With TPSS, we obtain for InZn [Fd$\bar{3}$m] (remark: doubtful) an average Fermi velocity of 13.10 10⁵ m/s.
With TM, we obtain for Sr$_{2}$RhAg [P4/mmm] an average Fermi velocity of 4.828 10⁵ m/s.
Calculations on L12 Pd$_{3}$Cu with PBEsol+SOC (remark: doubtful) yield an average Fermi velocity of 3.171 10⁵ m/s.
Calculations on WNbMoAl [P4mm] with HSEsol (remark: doubtful) yield an average Fermi velocity of 3.768 10⁵ m/s.
Calculations on NiAs-type ScTe [P63/mmc] (+1.5% uniaxial strain along [11-20]) with r²SCAN+SOC (remark: doubtful) yield an average Fermi velocity of 2.874 10⁵ m/s.
Calculations on MgNbPt$_{2}$ [P4/mmm] with HSE06 hybrid DFT (remark: doubtful) yield an average Fermi velocity of 8.141 10⁵ m/s.
With optB88-vdW, we obtain for ZrZnAl2 [P4/mmm] (remark: doubtful) an average Fermi velocity of 8.038 10⁵ m/s.
Calculations on CaAuB [P$\bar{6}$m2] (on the lattice of CaIrB) with r2SCAN meta-GGA (remark: doubtful) yield an average Fermi velocity of 6.067 10⁵ m/s.
Calculations on W$_{2}$IrPt [Cmmm] with HSE06 hybrid DFT (remark: doubtful) yield an average Fermi velocity of 6.354 10⁵ m/s.
Calculations on AuZn [P$\bar{6}$m2] with r2SCAN meta-GGA (remark: doubtful) yield an average Fermi velocity of 10.41 10⁵ m/s.
With OFR2, we obtain for YRhC$_{2}$ [Amm2] (-1% uniaxial strain along [010]) (remark: doubtful) an average Fermi velocity of 3.429 10⁵ m/s.
With vdW-DF3-opt1, we obtain for L12 Ag$_{3}$Mg (remark: doubtful) an average Fermi velocity of 12.07 10⁵ m/s.
Calculations on Hf$_{2}$PdGa [Fm$\bar{3}$m] with r2SCAN meta-GGA (remark: doubtful) yield an average Fermi velocity of 2.310 10⁵ m/s.
With optB88-vdW, we obtain for AgAl$_{3}$ [Pmmm] (remark: doubtful) an average Fermi velocity of 11.75 10⁵ m/s.
With DFT-LDA, we obtain for Nb$_{3}$In [Cmmm] (remark: doubtful) an average Fermi velocity of 4.316 10⁵ m/s.
With r²SCAN-L, we obtain for Ca$_{2}$CuIn [P4/mmm] (on the lattice of Ca2AgIn) (remark: doubtful) an average Fermi velocity of 4.827 10⁵ m/s.
With r2SCAN meta-GGA, we obtain for Au$_{2}$AgZn [Pm] (remark: doubtful) an average Fermi velocity of 10.67 10⁵ m/s.
Calculations on Mg$_{2}$ZrIn [P4/mmm] with optB88-vdW (remark: doubtful) yield an average Fermi velocity of 4.300 10⁵ m/s.
With r2SCAN meta-GGA, we obtain for ZrS (zirconium monosulfide) [P4/nmm] (+1.6% biaxial strain in the (110) plane) (remark: doubtful) an average Fermi velocity of 4.617 10⁵ m/s.
Calculations on YZrLi$_{2}$ [Fm$\bar{3}$m] (on the lattice of YZrZn2) with HSE06 hybrid DFT (remark: doubtful) yield an average Fermi velocity of 3.100 10⁵ m/s.
With WC, we obtain for RhPt [P4/mmm] (remark: doubtful) an average Fermi velocity of 3.886 10⁵ m/s.
With DFT (PBEsol), we obtain for MgScRhSn [F$\bar{4}$3m] (remark: doubtful) an average Fermi velocity of 5.915 10⁵ m/s.
With HSEsol, we obtain for HfNbC$_{2}$ [R$\bar{3}$m] (+2% biaxial strain in the (11-20) plane) an average Fermi velocity of 7.274 10⁵ m/s.
With HSE06+D3(BJ), we obtain for RbSi (rubidium silicide) [P3m1] (remark: doubtful) an average Fermi velocity of 4.684 10⁵ m/s.
Calculations on GaSn [P$\bar{6}$m2] with PBEsol+SOC (remark: doubtful) yield an average Fermi velocity of 12.66 10⁵ m/s.
Calculations on PdPtSb$_{2}$ [P$\bar{3}$m1] with HISS (remark: doubtful) yield an average Fermi velocity of 8.344 10⁵ m/s.
With DFT-LDA, we obtain for Zr$_{2}$ReRh [P4/mmm] (remark: doubtful) an average Fermi velocity of 4.542 10⁵ m/s.
With r2SCAN meta-GGA, we obtain for TiTaWAl [F-43m] (remark: doubtful) an average Fermi velocity of 1.892 10⁵ m/s.
Calculations on Zn3Ge [Pm-3m] with vdW-DF3-opt2 (remark: doubtful) yield an average Fermi velocity of 12.55 10⁵ m/s.
Calculations on hexagonal close-packed aluminum (-0.8% uniaxial strain along [0001]) with GW (G0W0 from PBEsol) yield an average Fermi velocity of 14.70 10⁵ m/s.
With r2SCAN meta-GGA, we obtain for ScO (scandium monoxide) [P6$_{3}$/mmc] (remark: doubtful) an average Fermi velocity of 3.692 10⁵ m/s.
With r2SCAN meta-GGA, we obtain for Al$_{2}$In [C2/m] (remark: doubtful) an average Fermi velocity of 14.08 10⁵ m/s.